{"formula": "Ni5Al(010)", "sg": "Pmmn", "case": "film thickness 11.1 Å", "xc": "HSEsol", "remark": "doubtful", "work function Φ [eV]": 4.3}
{"formula": "HoTl3(111)", "sg": "Pm-3m", "case": "film thickness 10.8 Å", "xc": "PBEsol", "work function Φ [eV]": 3.7}
{"formula": "CsCrSe2(11-20)", "sg": "R-3m", "case": "film thickness 5.8 Å", "xc": "r2SCAN+rVV10", "work function Φ [eV]": 3.3}
{"formula": "BaLa4(101)", "sg": "I4/mmm", "case": "film thickness 3.7 Å", "xc": "PBEsol", "work function Φ [eV]": 2.9}
{"formula": "LaIr2Al2", "case": "(100)-oriented film, ~8 Å thick, indexed on the ordered crystal's axes, outermost Al replaced by Cd", "xc": "HISS", "work function Φ [eV]": 3.9}
{"formula": "RhPd4Ni4", "sg": "I4/mmm", "case": "(110) surface, 11.2 Å film", "xc": "PBEsol", "work function Φ [eV]": 5.1}
{"formula": "Au3GaSn(010)", "sg": "P21/m", "case": "film thickness 8.4 Å", "xc": "r²SCAN", "work function Φ [eV]": 4.7}
{"formula": "MgYNi2Si2(10-10)", "sg": "P-3m1", "case": "film thickness 7.0 Å", "xc": "r²SCAN", "work function Φ [eV]": 4.7}
{"formula": "Hf4AlP(100)", "sg": "I422", "case": "film thickness 6.5 Å", "xc": "MS1", "work function Φ [eV]": 3.1}
{"formula": "BaLa2Co", "sg": "P-3m1", "case": "(10-10) surface, 10.5 Å film", "xc": "r2SCAN+rVV10", "work function Φ [eV]": 2.4}
{"formula": "tantalum monoarsenide(10-10)", "sg": "P63/mmc", "case": "film thickness 8.7 Å", "xc": "r2SCAN+SOC", "work function Φ [eV]": 4.4}
{"formula": "Pd3Au4", "sg": "Immm", "case": "(010) surface, 9.8 Å film", "xc": "HSE06", "work function Φ [eV]": 5.1}